{"formula": "molybdenum", "sg": "Im-3m, cubic", "case": "randomly distributed substitutional F on Mo sites, 6.0 defects per 100 lattice sites", "xc": "DFT-PBEsol", "remark": "many defects may have changed form on relaxing", "root mean square deviation (RMSD) of atomic positions from the lattice sites [Å]": 0.28, "largest eigenvalue of the strain tensor relative to the volume-matched perfect crystal, in any cell, accurate to within 2 points [%]": 0.2}